Simulation summary

Crystal & Case & Functional & Product-state length of the new Ti-F bond [Å] \\
\hline
anatase TiO$_2$(101) without adsorbates & etch step *TiF2 + HF(g) → *TiF2-F + H (on 1 O) (HF splitting its H-F bond; once the site has reacted with 2 HF), surface area of 1.16 nm² per cell & r2SCAN+rVV10 & 1.90 \\
TiN(111), with a full layer of NH in the places of the next N & etch step *Ti + *NH2 + HF(g) → *Ti-F + NH3(g) (HF turning NH2 into NH3; once the site has reacted with 1 HF), surface area of 0.93 nm² per cell & r2SCAN+rVV10 & 1.84 \\